DFT results

WO(OH)F3 + H2O → WO(OH)2F2 + HF protolysis transition state in the gas phase, via the spin-singlet route | ωB97X-D3(BJ) | incipient H–F bond distance: 1.16 Å | Mayer bond order of the forming H-F bond: 0.48
RuF5 + H2O2 → Ru(OOH)F4 + HF protolysis transition state in the gas phase, quartet PES | ωB97X-V | incipient H–F bond distance: 0.96 Å | Mayer bond order of the forming H-F bond: 0.87
pre-reactive complex for the protonolysis reaction RhF6 + PH3 → Rh(PH2)F5 + HF in the gas phase, spin multiplicity 4 | ωB97X-D3(BJ) | H-F internuclear distance for the bond formed in going from reactants to products: 2.28 Å | Mayer bond index of the H-F bond that the reaction creates: 0.00
AlFI2 + HI → AlI3 + HF protolysis transition state in the gas phase, via the spin-singlet route | ωB97X-D3(BJ) | incipient H–F bond distance: 1.29 Å | Mayer bond order of the forming H-F bond: 0.28
RuOF4 + HBr → RuOBrF3 + HF protolysis transition state in the gas phase, via the spin-singlet route | ωB97X-D3(BJ) | incipient H–F bond distance: 1.46 Å | Mayer bond order of the forming H-F bond: 0.16
pre-reactive complex for the protonolysis reaction In(OH)F2 + H2O → In(OH)2F + HF in the gas phase, calculated as a singlet | ωB97X-D3(BJ) | H-F internuclear distance for the bond formed in going from reactants to products: 2.50 Å | Mayer bond index of the H-F bond that the reaction creates: 0.00
the transition state of the gas-phase protolysis RuOF4 + CH3CH(CH3)OH → RuO(CH3CH(CH3)O)F3 + HF, singlet path | ωB97X-D3(BJ) | incipient H–F bond distance: 1.19 Å | Mayer bond order of the forming H-F bond: 0.44